- VFe2B2 in Pmmn: r²SCAN (remark: the magnetic order is undecided) magnetic moment 1.01 μ_B/atom
- Mn1 O8 V2 Zr1 in P2, No. 3: r2SCAN+U magnetic moment 0.42 μ_B/atom
- Eu1 K2 Nb1 O4 S1 in P4/nmm, No. 129: r²SCAN magnetic moment 0.00 μ_B/atom
- α-NaAlO₂ in R-3m, No. 166: r2SCANh magnetic moment 0.00 μ_B/atom
- Gd5Cu10Ge3Si7 in I4mm: r2SCAN+rVV10 (remark: the magnetic order is undecided) magnetic moment 1.41 μ_B/atom
- Ag2 Mg1 Pm1 in Fm-3m, No. 225: PBEsol (remark: 4f moments left out) magnetic moment 0.00 μ_B/atom
- H5 Rb2 Rh1 in Fmm2, No. 42: r²SCAN magnetic moment 0.00 μ_B/atom
- La2 Li1 O6 Ru1 in P2₁/c, No. 14: r²SCAN magnetic moment 0.00 μ_B/atom
- Au3 Na1 S2 in Ibam, No. 72: r2SCAN+rVV10 magnetic moment 0.00 μ_B/atom
- K3VSe4 in R3c: PBE magnetic moment 0.00 μ_B/atom
- As2 Eu3 O8 in R-3m, No. 166: r²SCAN (remark: the magnetic order is undecided) magnetic moment 1.62 μ_B/atom
- Cr2S2ICl in Pmm2: r2SCAN+rVV10 (remark: the magnetic order is undecided) magnetic moment 1.00 μ_B/atom